Computed values

compound  space group  system  method  remark  result
Ga2Al2N3As  P1  -  SOGGA  -  density of states within about 0.4 eV of the Fermi level 0.055 states/eV per atom
Sr2TiTaO6  Fm-3m  lanthanum dopant on a strontium site, site fraction 1/8  DFT-LDA  -  density of states within about 0.4 eV of the Fermi level 0.240 states/eV per atom
Pd14SnSb  P4/mmm  neutral palladium vacancy (site 3 of 5), 32-atom supercell  SOGGA11  -  density of states within about 0.4 eV of the Fermi level 1.059 states/eV per atom
τ4-FeAl3Si2  Pbcn  osmium dopant on an iron site, site fraction 1/4  r2SCAN meta-GGA  -  density of states within about 0.4 eV of the Fermi level 0.241 states/eV per atom
Ta2Si  I4/mcm  -  r2SCAN+SOC  -  density of states within about 0.4 eV of the Fermi level 0.490 states/eV per atom
TiHf2NbO8  Pmm2  -  optB88-vdW  -  density of states within about 0.4 eV of the Fermi level 0.161 states/eV per atom
Zr3PdAl3Ge2  P31m  -  sX-LDA  -  density of states within about 0.4 eV of the Fermi level 0.545 states/eV per atom
PtPdAgAl  P4mm  germanium dopant on an aluminum site, site fraction 1/8  r2SCAN meta-GGA  -  density of states within about 0.4 eV of the Fermi level 0.263 states/eV per atom
YPt6Ga  P4/mmm  neutral gallium on the yttrium site, 32-atom supercell  r2SCAN meta-GGA  -  density of states within about 0.4 eV of the Fermi level 0.565 states/eV per atom
VW2CN2  P-6m2  molybdenum dopant on a tungsten site, site fraction 1/8  AM05  -  density of states within about 0.4 eV of the Fermi level 0.348 states/eV per atom
La5Sn2O12  C2/m  Al substituting for Sn, 1 in 4  r2SCAN meta-GGA  -  density of states within about 0.4 eV of the Fermi level 0.848 states/eV per atom
Sc2ZrAl6  P6/mmm  Hf substituting for Zr, 1 in 6  DFT-LDA  -  density of states within about 0.4 eV of the Fermi level 0.384 states/eV per atom
V5W11  P4/mmm  neutral W vacancy (site 3 of 4), 32-atom cell  r2SCAN+rVV10  -  density of states within about 0.4 eV of the Fermi level 0.631 states/eV per atom
Hf5Si3  P63/mcm  -  r2SCAN+SOC  -  density of states within about 0.4 eV of the Fermi level 0.471 states/eV per atom
Ca5MgGa2  Fmmm  -  TM  -  density of states within about 0.4 eV of the Fermi level 0.885 states/eV per atom
V6SnGe  Pm-3  neutral Ge vacancy, 32-atom cell  BEEF-vdW  -  density of states within about 0.4 eV of the Fermi level 1.373 states/eV per atom
TaMoRu3Pt3  P-6m2  copper dopant on a platinum site, site fraction 1/9  r2SCAN meta-GGA  -  density of states within about 0.4 eV of the Fermi level 0.588 states/eV per atom
ScIn2Hf4N7  C2/m  aluminum dopant on an indium site, site fraction 1/4  HSE12  -  density of states within about 0.4 eV of the Fermi level 0.114 states/eV per atom
NiPo  P63/mmc  -  AM05  -  density of states within about 0.4 eV of the Fermi level 0.656 states/eV per atom
Ba2CuO3  Immm  La substituting for Ba, 1 in 10  DFT (PBEsol)  doubtful: the average over energy may be far from the value at the Fermi level itself, and can even change the other way  density of states within about 0.4 eV of the Fermi level 0.169 states/eV per atom
Ta2NbV3N6  P-6  neutral nitrogen vacancy, 36-atom supercell  DFT (PBEsol)  -  density of states within about 0.4 eV of the Fermi level 0.352 states/eV per atom
Ge4C  R-3m  antimony dopant on a germanium site (site 3 of 4), site fraction 1/24  vdW-DF3-opt1  -  density of states within about 0.4 eV of the Fermi level 0.167 states/eV per atom
Fe13Ge3  Pm-3m  Al substituting for Ge, 1 in 6  DFT (PBEsol)  -  density of states within about 0.4 eV of the Fermi level 0.991 states/eV per atom; spin polarisation near the Fermi level -2.47 %; net spin moment of the cell 49.65 μB; largest spin moment on one atom 2.458 μB
Ru9Ir7  P3m1  palladium dopant on a ruthenium site (site 7 of 9), Pd doping level: 11.1%  rSCAN  -  density of states within about 0.4 eV of the Fermi level 0.936 states/eV per atom
ScHf3N4  Pm-3m  -  r2SCAN+D3(BJ)  -  density of states within about 0.4 eV of the Fermi level 0.266 states/eV per atom
BaScO3  Pm-3m  Sn substituting for Sc, 1 in 8  r2SCAN meta-GGA  -  density of states within about 0.4 eV of the Fermi level 0.919 states/eV per atom
Hf4SiC2  Cmcm  -  DFT (PBEsol)  -  density of states within about 0.4 eV of the Fermi level 0.406 states/eV per atom; shear modulus (Hill average) 114.2 GPa; Young's modulus (Hill average) 284.3 GPa; highest zone-centre vibration of the computed cell 600.8 cm⁻¹; Poisson's ratio (Hill average) 0.245; longitudinal speed of sound in a polycrystal 5.304 km/s
Sr2NiGe2  C2/m  neutral Ni vacancy, 30-atom cell  r2SCAN+rVV10  -  density of states within about 0.4 eV of the Fermi level 0.549 states/eV per atom
SrCaNi4Sn2  P-6m2  -  r2SCAN meta-GGA  -  density of states within about 0.4 eV of the Fermi level 0.599 states/eV per atom
WAlO4  Cmmm  lutetium dopant on a tungsten site, site fraction 1/4  HSE06 hybrid DFT  doubtful: the average over energy may be far from the value at the Fermi level itself, and can even change the other way  density of states within about 0.4 eV of the Fermi level 0.114 states/eV per atom
W2Mo13  P-1  -  DFT (PBEsol)  -  density of states within about 0.4 eV of the Fermi level 0.638 states/eV per atom
Sc4HfNi5  P4/mmm  -  N12  -  density of states within about 0.4 eV of the Fermi level 0.773 states/eV per atom